formula  method  remark  result
crystalline Cu3Ru on amorphous Al2O3 with 2 O/nm² between them  DFT-r2SCAN  a learned potential made the glass  separated-electrode WF 5.550 eV; unrelaxed work of adhesion 1.810 J m-2
Fd-3m Si(110) on Fddd Sc2Se3(001)  r2SCAN+rVV10 with HSE06 band edges  -  VBO (Si − Sc2Se3) 0.71 eV; CBO (Si − Sc2Se3) 0.58 eV
Os(0001) contact to monolayer SnO  r2SCAN+rVV10 with HSE06 band edges  this method failed a lab check: a barrier's change between two contacts, against spectra  Schottky barrier to the conduction band 1.74 eV; Schottky barrier to the valence band 2.248 eV
cubic CuAu3(111)/rhombohedral Bi2Se3(0001) interface  r2SCAN+rVV10  -  shortest interatomic distance across the interface 2.67 Å; dipole-induced potential shift at the interface 0.47 eV